Calculated properties

| Formula | Space group | System | Theory | Result |
|---|---|---|---|---|
| OsSbS | P21/c | (010) surface, ending in SbS over Os, from the bulk band edges | HSE06 hybrid DFT | electron affinity χ 3.58 eV |
| h-BN | P63/mmc | Be on B's site next to Be on B's site | PBE0 | binding energy (positive means attraction) for Be$_\text{B}^{×}$ + Be$_\text{B}^{×}$ → (Be$_\text{B}$-Be$_\text{B}$)$^{×}$ 0.64 eV; binding energy (positive means attraction) for Be$_\text{B}$′ + Be$_\text{B}^{×}$ → (Be$_\text{B}$-Be$_\text{B}$)′ 0.39 eV; binding energy (positive means attraction) for Be$_\text{B}$′ + Be$_\text{B}$′ → (Be$_\text{B}$-Be$_\text{B}$)′′ -1.21 eV |
| ErCoC$_2$ | Amm2 | neutral C vacancy defect, in the carbon-rich limit | r2SCAN meta-GGA | E$_f$ 1.64 eV |
| Sr2As | I4/mmm | (110) surface, ending in half a plane of Sr over SrAs | r2SCAN+rVV10 | γ$_{surf}$ 0.44 J/m2 |